1. diamond cubic Si (Fd-3m), Cd on Si's site, charge +1, spin 3/2, about Td symmetry, nucleus: Si with 4 Si at 2.35 Å, 7.72 Å from the atom with the most spin, mean of 12 alike: PBEsol on HSE06 geometries net spin on the atom (in its Voronoi cell) 0.017 electrons